Simulation summary

Q: What does r2SCAN shifted to the HSE06 gap give for bismuth fluoride [P6₃/mmc]?
A: The RI (long-wavelength limit) is 1.88, the high-frequency relative permittivity is 3.54, the refractive index at 589 nm is 1.91, the static electronic birefringence is 0.025, the double refraction for 589 nm light is 0.028 and the Abbe value is 41.
As measured, BiF3 (phase not stated) has a refractive index of 1.74 (at 589 nm).

Task: estimate the r2SCAN+rVV10 shifted to the HSE06 gap result for C10H16BrCuN4Se2 [C2/c].
Answer: RI (long-wavelength limit) 1.82, high-frequency relative permittivity 3.30, refractive index at 589 nm 1.87, static electronic birefringence 0.255, double refraction for 589 nm light 0.296 and Abbe value 22

Q: What does r2SCAN+rVV10 shifted to the HSE06 gap give for NaCmBr₄ [P-1]?
A: The RI (long-wavelength limit) is 1.87, the high-frequency relative permittivity is 3.49, the refractive index at 589 nm is 1.90, the static electronic birefringence is 0.032, the double refraction for 589 nm light is 0.035 and the Abbe value is 34.

Q: What does r2SCAN shifted to the HSE06 gap give for RuOF₂ [P2₁/c]?
A: The RI (long-wavelength limit) is 2.50, the high-frequency relative permittivity is 6.25, the refractive index at 589 nm is 3.32, the static electronic birefringence is 0.926, the double refraction for 589 nm light is 1.922 and the direct optical absorption onset E_onset at 1 μm⁻¹ is 2.13 eV.

Task: estimate the r2SCAN shifted to the HSE06 gap result for AgPdRhO4 [Imma].
Answer: RI (long-wavelength limit) 3.38, high-frequency relative permittivity 11.4, refractive index at 589 nm 4.13, static electronic birefringence 0.157, double refraction for 589 nm light 1.173 and direct optical absorption onset E_onset at 1 μm⁻¹ 1.26 eV

Q: What does r2SCAN+U shifted to the HSE06 gap give for Ca₃FeAlZr₂SiO₁₂ [I-42d]?
A: The RI (long-wavelength limit) is 1.87, the high-frequency relative permittivity is 3.50, the refractive index at 589 nm is 1.90, the static electronic birefringence is 0.005, the double refraction for 589 nm light is 0.005 and the Abbe value is 39.

Q: What does r2SCAN+U+rVV10 shifted to the HSE06 gap give for CsTiSnBr₆ [C2]?
A: The RI (long-wavelength limit) is 1.94, the high-frequency relative permittivity is 3.75, the refractive index at 589 nm is 2.05, the static electronic birefringence is 0.164, the double refraction for 589 nm light is 0.280 and the direct optical absorption onset E_onset at 1 μm⁻¹ is 2.52 eV.

Q: What does r2SCAN shifted to the HSE06 gap give for CsMgAsO4·6H2O [F-43m]?
A: The RI (long-wavelength limit) is 1.51, the high-frequency relative permittivity is 2.29, the refractive index at 589 nm is 1.53, the Abbe value is 67, the direct optical absorption onset E_onset at 1 μm⁻¹ is 6.97 eV and the calculated absorption edge offset above E_g is 0.80 eV.